First-principles data

monoclinic SiSTe (P21/c, No. 14) was studied in PET-OMAD-S+D3(BJ) (machine-learned potential), where its modulus of rigidity (Hill average) equals 13.70 GPa, its Hill-averaged Young's modulus equals 34.16 GPa and its Poisson's ratio (Voigt–Reuss–Hill average) equals 0.247.
rhombohedral K3Cs3TeS2Se3 (R3, No. 146) was studied in DFT (PBEsol) (remark: doubtful), where its hole effective mass mh* harmonically averaged over directions equals 2.900 m_e.